{"formula": "Au(001) on MgF2(100) (rutile structure)", "xc": "r²SCAN+rVV10 with HSE06 band edges", "electron barrier [eV]": 3.18}
{"formula": "Ni2Si/BP (110) interface", "xc": "r²SCAN with HSE06 band edges", "remark": "this method failed a lab check: a barrier's change between two contacts on one III–V crystal; this method failed a lab check: a barrier's change between two nitrides or other such compounds on Si or Ge", "electron barrier [eV]": 1.27, "hole barrier [eV]": 0.68}